Relaxed structures from a DFT study of the reaction Al(CH3)3(g) → Al(CH3)2* + CH3* (dissociative adsorption; Al(CH3)2 goes to the P atom and CH3 to the Ga atom) at the two atoms of one dimer (bare Ga and bare P) on clean GaP(001)-2×4 with mixed dimers

They can include metastable forms and reference structures, such as a clean host or a free molecule. Learned potentials proposed many of the starting structures, and made any amorphous part.

A slab (AlC3Ga50H33P50), relaxed in r2SCAN+rVV10 with the first 56 atoms held:
137
Lattice="15.3776 0 0 0 15.3776 0 0 0 27.5" pbc="T T F"
H 0.835 0 6
H 3.01 0 6
H 6.854 0 6
H 8.524 0 6
H 10.698 0 6
H 14.543 0 6
H 3.01 3.844 6
H 4.679 3.844 6
H 6.854 3.844 6
H 10.698 3.844 6
H 12.368 3.844 6
H 14.543 3.844 6
H 0.835 7.689 6
H 3.01 7.689 6
H 6.854 7.689 6
H 8.524 7.689 6
H 10.698 7.689 6
H 14.543 7.689 6
H 3.01 11.533 6
H 4.679 11.533 6
H 6.854 11.533 6
H 10.698 11.533 6
H 12.368 11.533 6
H 14.543 11.533 6
P 1.922 0 6.929
P 5.767 0 6.929
P 9.611 0 6.929
P 13.455 0 6.929
P 1.922 3.844 6.929
P 5.767 3.844 6.929
P 9.611 3.844 6.929
P 13.455 3.844 6.929
P 1.922 7.689 6.929
P 5.767 7.689 6.929
P 9.611 7.689 6.929
P 13.455 7.689 6.929
P 1.922 11.533 6.929
P 5.767 11.533 6.929
P 9.611 11.533 6.929
P 13.455 11.533 6.929
Ga 1.922 1.922 8.288
Ga 5.767 1.922 8.288
Ga 9.611 1.922 8.288
Ga 13.455 1.922 8.288
Ga 1.922 5.767 8.288
Ga 5.767 5.767 8.288
Ga 9.611 5.767 8.288
Ga 13.455 5.767 8.288
Ga 1.922 9.611 8.288
Ga 5.767 9.611 8.288
Ga 9.611 9.611 8.288
Ga 13.455 9.611 8.288
Ga 1.922 13.455 8.288
Ga 5.767 13.455 8.288
Ga 9.611 13.455 8.288
Ga 13.455 13.455 8.288
P 3.85 1.915 9.619
P 11.561 1.912 9.618
P 7.705 1.976 9.625
P 7.705 5.726 9.602
P 3.849 5.769 9.623
P 11.562 5.773 9.624
P 3.848 9.597 9.618
P 11.563 9.596 9.618
P 7.705 9.662 9.626
P 7.705 13.409 9.602
P 3.849 13.463 9.625
P 11.562 13.468 9.626
P 0.021 1.958 9.732
P 0.021 5.736 9.741
P 0.021 9.642 9.73
P 0.021 13.427 9.739
Ga 3.904 0.006 10.949
Ga 3.904 7.685 10.947
Ga 7.734 7.682 10.895
Ga 7.734 15.37 10.883
Ga 11.656 0.009 10.955
Ga 3.912 3.837 10.996
Ga 11.53 3.836 10.989
Ga 7.763 3.869 11.025
Ga 11.655 7.688 10.953
Ga 3.914 11.523 10.983
Ga 11.525 11.525 10.977
Ga 7.765 11.552 11.025
Ga 0.042 0.01 11.121
Ga 0.044 7.695 11.124
Ga 0.082 3.841 11.204
Ga 0.083 11.528 11.186
P 5.828 7.628 12.218
P 9.683 7.638 12.18
P 5.835 15.335 12.224
P 9.678 15.339 12.184
P 5.857 3.887 12.373
P 9.629 3.886 12.403
P 5.853 11.567 12.362
P 9.633 11.568 12.401
P 2.058 0.039 12.507
P 13.392 3.825 12.529
P 2.058 7.697 12.508
P 13.402 11.514 12.518
P 13.456 0.038 12.554
P 2.092 3.828 12.581
P 13.458 7.695 12.553
P 2.083 11.513 12.57
Ga 3.169 5.789 13.448
Ga 12.332 5.776 13.443
Ga 3.116 13.495 13.404
Ga 12.383 13.483 13.404
Ga 3.251 1.905 13.532
Ga 12.246 1.915 13.533
Ga 3.201 9.572 13.493
Ga 12.308 9.584 13.49
Ga 9.563 1.843 13.605
Ga 5.931 1.859 13.609
Ga 5.816 9.532 13.577
Ga 9.695 9.52 13.583
Ga 5.715 5.839 13.817
Ga 9.786 5.858 13.795
Ga 5.624 13.505 13.797
Ga 9.875 13.529 13.791
Ga 7.745 14.478 14.717
P 7.751 9.086 14.922
P 7.749 1.44 15.105
Ga 7.759 6.615 15.062
H 7.612 5.146 16.908
H 4.972 8.069 16.979
C 7.887 6.183 17.128
Al 7.509 8.432 17.195
H 8.911 6.172 17.497
C 5.618 8.61 17.678
H 5.304 9.658 17.655
H 9.976 8.682 17.861
H 7.207 6.413 17.962
C 9.019 8.93 18.329
H 9.025 10.007 18.518
H 5.402 8.23 18.681
H 8.992 8.43 19.302

A slab (AlC3Ga50H33P50), relaxed in r2SCAN+rVV10 with the first 56 atoms held:
137
Lattice="15.3776 0 0 0 15.3776 0 0 0 27.5" pbc="T T F"
H 0.835 0 6
H 3.01 0 6
H 6.854 0 6
H 8.524 0 6
H 10.698 0 6
H 14.543 0 6
H 3.01 3.844 6
H 4.679 3.844 6
H 6.854 3.844 6
H 10.698 3.844 6
H 12.368 3.844 6
H 14.543 3.844 6
H 0.835 7.689 6
H 3.01 7.689 6
H 6.854 7.689 6
H 8.524 7.689 6
H 10.698 7.689 6
H 14.543 7.689 6
H 3.01 11.533 6
H 4.679 11.533 6
H 6.854 11.533 6
H 10.698 11.533 6
H 12.368 11.533 6
H 14.543 11.533 6
P 1.922 0 6.929
P 5.767 0 6.929
P 9.611 0 6.929
P 13.455 0 6.929
P 1.922 3.844 6.929
P 5.767 3.844 6.929
P 9.611 3.844 6.929
P 13.455 3.844 6.929
P 1.922 7.689 6.929
P 5.767 7.689 6.929
P 9.611 7.689 6.929
P 13.455 7.689 6.929
P 1.922 11.533 6.929
P 5.767 11.533 6.929
P 9.611 11.533 6.929
P 13.455 11.533 6.929
Ga 1.922 1.922 8.288
Ga 5.767 1.922 8.288
Ga 9.611 1.922 8.288
Ga 13.455 1.922 8.288
Ga 1.922 5.767 8.288
Ga 5.767 5.767 8.288
Ga 9.611 5.767 8.288
Ga 13.455 5.767 8.288
Ga 1.922 9.611 8.288
Ga 5.767 9.611 8.288
Ga 9.611 9.611 8.288
Ga 13.455 9.611 8.288
Ga 1.922 13.455 8.288
Ga 5.767 13.455 8.288
Ga 9.611 13.455 8.288
Ga 13.455 13.455 8.288
P 3.85 1.914 9.619
P 11.561 1.912 9.618
P 7.705 1.976 9.625
P 7.705 5.725 9.602
P 3.849 5.769 9.623
P 11.562 5.773 9.624
P 3.848 9.597 9.618
P 11.563 9.596 9.618
P 7.705 9.662 9.626
P 7.705 13.409 9.602
P 3.849 13.463 9.625
P 11.562 13.467 9.626
P 0.021 1.958 9.732
P 0.021 5.736 9.741
P 0.021 9.642 9.73
P 0.021 13.427 9.739
Ga 3.905 0.006 10.949
Ga 3.903 7.686 10.947
Ga 7.734 7.681 10.894
Ga 7.735 15.37 10.884
Ga 11.656 0.009 10.955
Ga 3.912 3.836 10.996
Ga 11.53 3.836 10.989
Ga 7.763 3.869 11.025
Ga 11.655 7.688 10.953
Ga 3.914 11.523 10.983
Ga 11.525 11.525 10.978
Ga 7.765 11.552 11.025
Ga 0.042 0.01 11.121
Ga 0.044 7.695 11.124
Ga 0.082 3.841 11.204
Ga 0.083 11.528 11.186
P 5.827 7.629 12.217
P 9.682 7.639 12.18
P 5.835 15.335 12.225
P 9.678 15.339 12.184
P 5.857 3.886 12.372
P 9.629 3.885 12.403
P 5.853 11.566 12.362
P 9.632 11.568 12.401
P 2.059 0.039 12.507
P 13.392 3.825 12.529
P 2.058 7.697 12.509
P 13.401 11.514 12.518
P 13.456 0.038 12.554
P 2.092 3.828 12.581
P 13.458 7.695 12.553
P 2.083 11.513 12.57
Ga 3.17 5.79 13.446
Ga 12.333 5.776 13.441
Ga 3.116 13.494 13.403
Ga 12.382 13.484 13.405
Ga 3.251 1.905 13.533
Ga 12.246 1.915 13.534
Ga 3.202 9.572 13.494
Ga 12.308 9.584 13.49
Ga 9.563 1.843 13.605
Ga 5.931 1.859 13.609
Ga 5.818 9.532 13.577
Ga 9.695 9.52 13.584
Ga 5.716 5.838 13.814
Ga 9.788 5.858 13.796
Ga 5.622 13.504 13.797
Ga 9.874 13.529 13.79
Ga 7.744 14.476 14.717
P 7.751 9.086 14.923
P 7.749 1.438 15.105
Ga 7.759 6.614 15.059
H 7.652 5.133 16.89
H 4.946 8.021 16.911
C 7.882 6.178 17.124
Al 7.472 8.423 17.19
H 8.898 6.201 17.515
C 5.567 8.576 17.622
H 5.239 9.619 17.584
H 7.175 6.38 17.942
H 9.916 8.724 17.919
C 8.941 8.934 18.369
H 5.331 8.199 18.622
H 8.914 10.006 18.584
H 8.905 8.409 19.328

A slab (AlC3Ga50H33P50), relaxed in r2SCAN+rVV10 with the first 56 atoms held:
137
Lattice="15.3776 0 0 0 15.3776 0 0 0 27.5" pbc="T T F"
H 0.835 0 6
H 3.01 0 6
H 6.854 0 6
H 8.524 0 6
H 10.698 0 6
H 14.543 0 6
H 3.01 3.844 6
H 4.679 3.844 6
H 6.854 3.844 6
H 10.698 3.844 6
H 12.368 3.844 6
H 14.543 3.844 6
H 0.835 7.689 6
H 3.01 7.689 6
H 6.854 7.689 6
H 8.524 7.689 6
H 10.698 7.689 6
H 14.543 7.689 6
H 3.01 11.533 6
H 4.679 11.533 6
H 6.854 11.533 6
H 10.698 11.533 6
H 12.368 11.533 6
H 14.543 11.533 6
P 1.922 0 6.929
P 5.767 0 6.929
P 9.611 0 6.929
P 13.455 0 6.929
P 1.922 3.844 6.929
P 5.767 3.844 6.929
P 9.611 3.844 6.929
P 13.455 3.844 6.929
P 1.922 7.689 6.929
P 5.767 7.689 6.929
P 9.611 7.689 6.929
P 13.455 7.689 6.929
P 1.922 11.533 6.929
P 5.767 11.533 6.929
P 9.611 11.533 6.929
P 13.455 11.533 6.929
Ga 1.922 1.922 8.288
Ga 5.767 1.922 8.288
Ga 9.611 1.922 8.288
Ga 13.455 1.922 8.288
Ga 1.922 5.767 8.288
Ga 5.767 5.767 8.288
Ga 9.611 5.767 8.288
Ga 13.455 5.767 8.288
Ga 1.922 9.611 8.288
Ga 5.767 9.611 8.288
Ga 9.611 9.611 8.288
Ga 13.455 9.611 8.288
Ga 1.922 13.455 8.288
Ga 5.767 13.455 8.288
Ga 9.611 13.455 8.288
Ga 13.455 13.455 8.288
P 3.848 1.913 9.616
P 11.562 1.91 9.615
P 7.705 1.98 9.624
P 7.705 5.721 9.603
P 3.852 5.767 9.63
P 11.56 5.769 9.63
P 3.849 9.597 9.619
P 11.561 9.595 9.618
P 7.705 9.665 9.623
P 7.704 13.414 9.598
P 3.849 13.465 9.624
P 11.562 13.469 9.624
P 0.021 1.956 9.731
P 0.021 5.735 9.742
P 0.021 9.645 9.73
P 0.021 13.426 9.74
Ga 3.899 0.009 10.949
Ga 3.91 7.688 10.95
Ga 7.735 7.682 10.88
Ga 7.734 15.373 10.883
Ga 11.661 0.01 10.955
Ga 3.915 3.826 10.999
Ga 11.527 3.826 10.993
Ga 7.765 3.868 11.032
Ga 11.652 7.689 10.954
Ga 3.908 11.526 10.982
Ga 11.531 11.527 10.976
Ga 7.764 11.558 11.019
Ga 0.042 0.008 11.126
Ga 0.042 7.697 11.118
Ga 0.081 3.838 11.2
Ga 0.08 11.529 11.193
P 5.842 7.645 12.228
P 9.672 7.646 12.185
P 5.831 15.338 12.214
P 9.68 15.342 12.174
P 5.859 3.861 12.381
P 9.627 3.863 12.416
P 5.852 11.574 12.352
P 9.634 11.576 12.387
P 2.058 0.035 12.509
P 13.396 3.808 12.53
P 2.059 7.719 12.507
P 13.397 11.512 12.522
P 13.456 0.035 12.555
P 2.088 3.809 12.58
P 13.456 7.718 12.554
P 2.085 11.514 12.572
Ga 3.108 5.79 13.407
Ga 12.391 5.778 13.406
Ga 3.127 13.493 13.41
Ga 12.373 13.481 13.407
Ga 3.225 9.591 13.514
Ga 12.27 9.599 13.514
Ga 5.954 1.832 13.632
Ga 9.54 1.817 13.626
Ga 3.262 1.886 13.553
Ga 12.235 1.896 13.554
Ga 9.635 9.542 13.587
Ga 5.86 9.559 13.594
Ga 5.613 5.81 13.795
Ga 9.885 5.833 13.787
Ga 5.641 13.516 13.779
Ga 9.86 13.539 13.77
Ga 7.747 6.726 14.739
Ga 7.748 14.404 14.788
P 7.749 9.112 15.001
P 7.75 1.402 15.147
H 8.606 12.387 16.385
H 6.823 12.309 16.47
C 7.753 12.06 16.991
H 10.459 9.84 17.199
Al 7.877 10.09 17.322
H 5.359 9.544 17.644
H 9.751 8.36 17.842
C 9.672 9.452 17.856
H 7.773 12.623 17.931
H 6.337 8.182 18.185
C 6.285 9.276 18.164
H 9.927 9.772 18.872
H 6.167 9.605 19.203

A slab (AlC3Ga50H33P50), relaxed in r2SCAN+rVV10 with the first 56 atoms held:
137
Lattice="15.3776 0 0 0 15.3776 0 0 0 27.5" pbc="T T F"
H 0.835 0 6
H 3.01 0 6
H 6.854 0 6
H 8.524 0 6
H 10.698 0 6
H 14.543 0 6
H 3.01 3.844 6
H 4.679 3.844 6
H 6.854 3.844 6
H 10.698 3.844 6
H 12.368 3.844 6
H 14.543 3.844 6
H 0.835 7.689 6
H 3.01 7.689 6
H 6.854 7.689 6
H 8.524 7.689 6
H 10.698 7.689 6
H 14.543 7.689 6
H 3.01 11.533 6
H 4.679 11.533 6
H 6.854 11.533 6
H 10.698 11.533 6
H 12.368 11.533 6
H 14.543 11.533 6
P 1.922 0 6.929
P 5.767 0 6.929
P 9.611 0 6.929
P 13.455 0 6.929
P 1.922 3.844 6.929
P 5.767 3.844 6.929
P 9.611 3.844 6.929
P 13.455 3.844 6.929
P 1.922 7.689 6.929
P 5.767 7.689 6.929
P 9.611 7.689 6.929
P 13.455 7.689 6.929
P 1.922 11.533 6.929
P 5.767 11.533 6.929
P 9.611 11.533 6.929
P 13.455 11.533 6.929
Ga 1.922 1.922 8.288
Ga 5.767 1.922 8.288
Ga 9.611 1.922 8.288
Ga 13.455 1.922 8.288
Ga 1.922 5.767 8.288
Ga 5.767 5.767 8.288
Ga 9.611 5.767 8.288
Ga 13.455 5.767 8.288
Ga 1.922 9.611 8.288
Ga 5.767 9.611 8.288
Ga 9.611 9.611 8.288
Ga 13.455 9.611 8.288
Ga 1.922 13.455 8.288
Ga 5.767 13.455 8.288
Ga 9.611 13.455 8.288
Ga 13.455 13.455 8.288
P 3.851 1.917 9.621
P 11.56 1.914 9.621
P 7.706 1.976 9.625
P 7.704 5.718 9.598
P 3.85 5.77 9.624
P 11.561 5.772 9.624
P 3.85 9.594 9.62
P 11.562 9.592 9.62
P 7.705 9.661 9.625
P 7.705 13.414 9.599
P 3.849 13.467 9.623
P 11.563 13.471 9.624
P 0.021 1.959 9.733
P 0.021 5.735 9.742
P 0.021 9.641 9.73
P 0.021 13.426 9.739
Ga 3.904 0.008 10.95
Ga 7.734 7.675 10.884
Ga 7.735 15.371 10.883
Ga 11.656 0.01 10.956
Ga 3.913 3.84 11.002
Ga 11.528 3.839 10.996
Ga 7.765 3.867 11.03
Ga 3.907 7.682 10.954
Ga 11.653 7.683 10.958
Ga 3.908 11.527 10.977
Ga 11.532 11.528 10.971
Ga 7.765 11.556 11.016
Ga 0.042 0.01 11.12
Ga 0.042 7.695 11.127
Ga 0.081 3.841 11.208
Ga 0.081 11.527 11.185
P 5.839 7.617 12.22
P 9.673 7.619 12.179
P 5.836 15.339 12.225
P 9.676 15.341 12.186
P 5.852 11.577 12.35
P 5.86 3.892 12.378
P 9.627 3.894 12.412
P 9.635 11.578 12.386
P 2.058 0.04 12.507
P 13.39 3.831 12.533
P 2.061 7.689 12.511
P 13.401 11.51 12.519
P 13.456 0.039 12.555
P 2.094 3.834 12.584
P 13.453 7.687 12.556
P 2.083 11.512 12.57
Ga 3.109 13.494 13.401
Ga 12.39 13.481 13.401
Ga 3.249 1.911 13.53
Ga 12.249 1.921 13.531
Ga 3.196 5.788 13.468
Ga 12.306 5.775 13.465
Ga 5.826 9.537 13.542
Ga 9.67 9.519 13.537
Ga 3.202 9.566 13.483
Ga 12.296 9.575 13.482
Ga 9.567 1.848 13.606
Ga 5.927 1.863 13.611
Ga 5.769 5.843 13.845
Ga 9.735 5.866 13.836
Ga 5.615 13.508 13.793
Ga 9.883 13.53 13.788
Ga 7.745 14.477 14.712
P 7.75 9.065 14.92
P 7.749 1.434 15.103
Ga 7.754 6.501 15.288
H 10.314 11.275 16.395
Al 7.788 10.782 16.486
H 5.268 11.314 16.463
C 9.523 11.382 17.141
C 7.758 6.268 17.249
C 6.085 11.426 17.181
H 7.771 5.202 17.483
H 9.509 12.424 17.471
H 6.126 12.476 17.483
H 6.864 6.71 17.691
H 8.641 6.733 17.69
H 9.819 10.775 18.006
H 5.806 10.848 18.071

A slab (AlC3Ga50H33P50), relaxed in r2SCAN+rVV10 with the first 56 atoms held:
137
Lattice="15.3776 0 0 0 15.3776 0 0 0 27.5" pbc="T T F"
H 0.835 0 6
H 3.01 0 6
H 6.854 0 6
H 8.524 0 6
H 10.698 0 6
H 14.543 0 6
H 3.01 3.844 6
H 4.679 3.844 6
H 6.854 3.844 6
H 10.698 3.844 6
H 12.368 3.844 6
H 14.543 3.844 6
H 0.835 7.689 6
H 3.01 7.689 6
H 6.854 7.689 6
H 8.524 7.689 6
H 10.698 7.689 6
H 14.543 7.689 6
H 3.01 11.533 6
H 4.679 11.533 6
H 6.854 11.533 6
H 10.698 11.533 6
H 12.368 11.533 6
H 14.543 11.533 6
P 1.922 0 6.929
P 5.767 0 6.929
P 9.611 0 6.929
P 13.455 0 6.929
P 1.922 3.844 6.929
P 5.767 3.844 6.929
P 9.611 3.844 6.929
P 13.455 3.844 6.929
P 1.922 7.689 6.929
P 5.767 7.689 6.929
P 9.611 7.689 6.929
P 13.455 7.689 6.929
P 1.922 11.533 6.929
P 5.767 11.533 6.929
P 9.611 11.533 6.929
P 13.455 11.533 6.929
Ga 1.922 1.922 8.288
Ga 5.767 1.922 8.288
Ga 9.611 1.922 8.288
Ga 13.455 1.922 8.288
Ga 1.922 5.767 8.288
Ga 5.767 5.767 8.288
Ga 9.611 5.767 8.288
Ga 13.455 5.767 8.288
Ga 1.922 9.611 8.288
Ga 5.767 9.611 8.288
Ga 9.611 9.611 8.288
Ga 13.455 9.611 8.288
Ga 1.922 13.455 8.288
Ga 5.767 13.455 8.288
Ga 9.611 13.455 8.288
Ga 13.455 13.455 8.288
P 3.85 1.913 9.619
P 11.561 1.91 9.617
P 7.705 1.976 9.624
P 7.705 5.726 9.6
P 3.848 5.77 9.623
P 11.562 5.774 9.623
P 3.848 9.597 9.619
P 11.563 9.596 9.619
P 7.705 9.663 9.627
P 7.705 13.409 9.603
P 3.85 13.463 9.626
P 11.562 13.467 9.627
P 0.021 1.958 9.732
P 0.021 5.736 9.741
P 0.02 9.642 9.73
P 0.021 13.426 9.74
Ga 3.905 0.006 10.95
Ga 3.903 7.686 10.948
Ga 7.733 7.682 10.894
Ga 7.735 15.37 10.883
Ga 11.657 0.008 10.955
Ga 3.91 3.836 10.994
Ga 11.532 3.835 10.986
Ga 7.762 3.87 11.022
Ga 11.654 7.688 10.953
Ga 3.916 11.523 10.986
Ga 11.524 11.525 10.981
Ga 7.765 11.552 11.028
Ga 0.043 0.01 11.122
Ga 0.044 7.695 11.123
Ga 0.083 3.841 11.202
Ga 0.082 11.527 11.187
P 5.827 7.629 12.218
P 9.682 7.638 12.179
P 5.836 15.336 12.225
P 9.677 15.34 12.185
P 5.856 3.887 12.367
P 9.63 3.884 12.396
P 5.856 11.565 12.369
P 9.631 11.567 12.407
P 2.059 0.038 12.508
P 13.394 3.825 12.527
P 2.057 7.696 12.508
P 13.4 11.514 12.52
P 13.456 0.039 12.554
P 2.091 3.828 12.579
P 13.458 7.695 12.553
P 2.083 11.513 12.572
Ga 3.171 5.789 13.444
Ga 12.334 5.775 13.438
Ga 3.117 13.493 13.403
Ga 12.381 13.485 13.407
Ga 3.25 1.906 13.533
Ga 12.247 1.916 13.534
Ga 3.2 9.571 13.495
Ga 12.307 9.582 13.493
Ga 9.563 1.846 13.602
Ga 5.931 1.862 13.606
Ga 5.818 9.528 13.582
Ga 9.693 9.515 13.589
Ga 5.716 5.836 13.814
Ga 9.79 5.852 13.79
Ga 5.623 13.508 13.802
Ga 9.87 13.532 13.792
Ga 7.745 14.49 14.722
P 7.753 9.073 14.925
P 7.749 1.458 15.105
Ga 7.765 6.593 15.06
H 7.607 5.115 16.902
H 4.996 8.049 17.014
C 7.904 6.146 17.119
Al 7.533 8.405 17.195
H 8.936 6.119 17.466
C 5.651 8.588 17.705
H 5.341 9.637 17.685
H 10.01 8.613 17.825
H 7.248 6.393 17.968
C 9.066 8.879 18.308
H 9.094 9.956 18.497
H 5.446 8.21 18.711
H 9.043 8.378 19.28

A slab (AlC3Ga50H33P50), relaxed in r2SCAN+rVV10 with the first 56 atoms held:
137
Lattice="15.3776 0 0 0 15.3776 0 0 0 27.5" pbc="T T F"
H 0.835 0 6
H 3.01 0 6
H 6.854 0 6
H 8.524 0 6
H 10.698 0 6
H 14.543 0 6
H 3.01 3.844 6
H 4.679 3.844 6
H 6.854 3.844 6
H 10.698 3.844 6
H 12.368 3.844 6
H 14.543 3.844 6
H 0.835 7.689 6
H 3.01 7.689 6
H 6.854 7.689 6
H 8.524 7.689 6
H 10.698 7.689 6
H 14.543 7.689 6
H 3.01 11.533 6
H 4.679 11.533 6
H 6.854 11.533 6
H 10.698 11.533 6
H 12.368 11.533 6
H 14.543 11.533 6
P 1.922 0 6.929
P 5.767 0 6.929
P 9.611 0 6.929
P 13.455 0 6.929
P 1.922 3.844 6.929
P 5.767 3.844 6.929
P 9.611 3.844 6.929
P 13.455 3.844 6.929
P 1.922 7.689 6.929
P 5.767 7.689 6.929
P 9.611 7.689 6.929
P 13.455 7.689 6.929
P 1.922 11.533 6.929
P 5.767 11.533 6.929
P 9.611 11.533 6.929
P 13.455 11.533 6.929
Ga 1.922 1.922 8.288
Ga 5.767 1.922 8.288
Ga 9.611 1.922 8.288
Ga 13.455 1.922 8.288
Ga 1.922 5.767 8.288
Ga 5.767 5.767 8.288
Ga 9.611 5.767 8.288
Ga 13.455 5.767 8.288
Ga 1.922 9.611 8.288
Ga 5.767 9.611 8.288
Ga 9.611 9.611 8.288
Ga 13.455 9.611 8.288
Ga 1.922 13.455 8.288
Ga 5.767 13.455 8.288
Ga 9.611 13.455 8.288
Ga 13.455 13.455 8.288
P 3.848 1.912 9.616
P 11.562 1.911 9.615
P 7.705 1.98 9.624
P 7.705 5.721 9.603
P 3.852 5.766 9.63
P 11.56 5.77 9.63
P 3.849 9.597 9.619
P 11.561 9.595 9.618
P 7.705 9.665 9.623
P 7.704 13.414 9.598
P 3.849 13.465 9.624
P 11.562 13.469 9.624
P 0.021 1.956 9.731
P 0.021 5.735 9.742
P 0.021 9.645 9.73
P 0.021 13.426 9.74
Ga 3.899 0.008 10.949
Ga 3.91 7.687 10.95
Ga 7.735 7.682 10.88
Ga 7.734 15.373 10.882
Ga 11.661 0.011 10.954
Ga 3.915 3.825 10.999
Ga 11.527 3.827 10.993
Ga 7.765 3.868 11.032
Ga 11.652 7.689 10.955
Ga 3.909 11.526 10.983
Ga 11.531 11.526 10.977
Ga 7.764 11.558 11.019
Ga 0.043 0.008 11.126
Ga 0.042 7.697 11.119
Ga 0.081 3.838 11.199
Ga 0.081 11.529 11.193
P 5.842 7.644 12.227
P 9.671 7.648 12.187
P 5.831 15.338 12.215
P 9.681 15.343 12.173
P 5.859 3.861 12.381
P 9.627 3.864 12.415
P 5.852 11.574 12.352
P 9.633 11.575 12.388
P 2.059 0.035 12.509
P 13.395 3.808 12.53
P 2.059 7.72 12.507
P 13.398 11.512 12.521
P 13.456 0.035 12.555
P 2.088 3.809 12.58
P 13.455 7.718 12.554
P 2.086 11.514 12.573
Ga 3.107 5.79 13.406
Ga 12.391 5.778 13.406
Ga 3.128 13.492 13.41
Ga 12.373 13.481 13.407
Ga 3.226 9.591 13.516
Ga 12.272 9.6 13.515
Ga 5.954 1.832 13.632
Ga 9.541 1.817 13.626
Ga 3.262 1.885 13.554
Ga 12.235 1.896 13.553
Ga 9.635 9.542 13.59
Ga 5.861 9.558 13.593
Ga 5.612 5.81 13.794
Ga 9.884 5.833 13.786
Ga 5.641 13.516 13.779
Ga 9.859 13.54 13.768
Ga 7.745 6.724 14.739
Ga 7.751 14.405 14.789
P 7.748 9.109 15.003
P 7.75 1.403 15.147
H 8.712 12.324 16.399
H 6.926 12.376 16.43
C 7.821 12.065 16.98
Al 7.762 10.094 17.326
H 10.302 9.564 17.4
H 5.19 9.757 17.389
H 7.855 12.631 17.917
H 5.989 8.332 18.05
C 9.44 9.322 18.031
C 6.031 9.426 18.009
H 9.396 8.231 18.11
H 9.669 9.701 19.033
H 5.833 9.787 19.024

A slab (AlC3Ga50H33P50), relaxed in r2SCAN+rVV10 with the first 56 atoms held:
137
Lattice="15.3776 0 0 0 15.3776 0 0 0 27.5" pbc="T T F"
H 0.835 0 6
H 3.01 0 6
H 6.854 0 6
H 8.524 0 6
H 10.698 0 6
H 14.543 0 6
H 3.01 3.844 6
H 4.679 3.844 6
H 6.854 3.844 6
H 10.698 3.844 6
H 12.368 3.844 6
H 14.543 3.844 6
H 0.835 7.689 6
H 3.01 7.689 6
H 6.854 7.689 6
H 8.524 7.689 6
H 10.698 7.689 6
H 14.543 7.689 6
H 3.01 11.533 6
H 4.679 11.533 6
H 6.854 11.533 6
H 10.698 11.533 6
H 12.368 11.533 6
H 14.543 11.533 6
P 1.922 0 6.929
P 5.767 0 6.929
P 9.611 0 6.929
P 13.455 0 6.929
P 1.922 3.844 6.929
P 5.767 3.844 6.929
P 9.611 3.844 6.929
P 13.455 3.844 6.929
P 1.922 7.689 6.929
P 5.767 7.689 6.929
P 9.611 7.689 6.929
P 13.455 7.689 6.929
P 1.922 11.533 6.929
P 5.767 11.533 6.929
P 9.611 11.533 6.929
P 13.455 11.533 6.929
Ga 1.922 1.922 8.288
Ga 5.767 1.922 8.288
Ga 9.611 1.922 8.288
Ga 13.455 1.922 8.288
Ga 1.922 5.767 8.288
Ga 5.767 5.767 8.288
Ga 9.611 5.767 8.288
Ga 13.455 5.767 8.288
Ga 1.922 9.611 8.288
Ga 5.767 9.611 8.288
Ga 9.611 9.611 8.288
Ga 13.455 9.611 8.288
Ga 1.922 13.455 8.288
Ga 5.767 13.455 8.288
Ga 9.611 13.455 8.288
Ga 13.455 13.455 8.288
P 3.85 1.914 9.619
P 11.561 1.912 9.619
P 7.706 1.976 9.625
P 7.704 5.725 9.601
P 3.849 5.77 9.623
P 11.562 5.772 9.623
P 3.848 9.598 9.618
P 11.563 9.594 9.618
P 7.705 9.662 9.626
P 7.704 13.409 9.602
P 3.85 13.463 9.626
P 11.562 13.467 9.625
P 0.021 1.958 9.732
P 0.021 5.736 9.741
P 0.021 9.642 9.73
P 0.021 13.427 9.739
Ga 3.905 0.006 10.949
Ga 3.904 7.688 10.947
Ga 7.736 7.681 10.894
Ga 7.735 15.37 10.883
Ga 11.656 0.009 10.955
Ga 3.911 3.836 10.994
Ga 11.53 3.837 10.99
Ga 7.767 3.869 11.025
Ga 11.656 7.686 10.953
Ga 3.915 11.524 10.984
Ga 11.526 11.524 10.977
Ga 7.764 11.552 11.025
Ga 0.042 0.01 11.122
Ga 0.04 7.696 11.124
Ga 0.08 3.841 11.203
Ga 0.08 11.528 11.187
P 5.829 7.635 12.218
P 9.684 7.631 12.179
P 5.835 15.336 12.225
P 9.678 15.339 12.184
P 5.858 3.883 12.367
P 9.63 3.889 12.407
P 5.854 11.566 12.367
P 9.632 11.569 12.398
P 2.059 0.039 12.507
P 13.392 3.826 12.53
P 2.056 7.696 12.507
P 13.4 11.512 12.519
P 13.456 0.038 12.554
P 2.092 3.827 12.58
P 13.456 7.696 12.555
P 2.082 11.516 12.57
Ga 3.168 5.788 13.443
Ga 12.331 5.777 13.446
Ga 3.118 13.495 13.405
Ga 12.383 13.482 13.403
Ga 3.252 1.905 13.533
Ga 12.247 1.915 13.533
Ga 3.191 9.573 13.491
Ga 12.298 9.582 13.494
Ga 9.564 1.844 13.604
Ga 5.933 1.859 13.61
Ga 5.803 9.533 13.587
Ga 9.681 9.518 13.573
Ga 5.714 5.835 13.801
Ga 9.785 5.86 13.81
Ga 5.625 13.506 13.799
Ga 9.875 13.528 13.789
Ga 7.747 14.478 14.717
P 7.75 9.085 14.921
P 7.751 1.441 15.105
Ga 7.741 6.613 15.061
H 7.904 5.143 16.904
H 10.537 8.067 16.982
C 7.624 6.178 17.126
Al 8 8.43 17.194
H 6.6 6.163 17.497
H 10.201 9.659 17.649
C 9.889 8.611 17.677
H 5.531 8.669 17.856
H 8.303 6.411 17.96
C 6.487 8.923 18.324
H 6.474 10.001 18.51
H 10.105 8.237 18.683
H 6.515 8.427 19.299
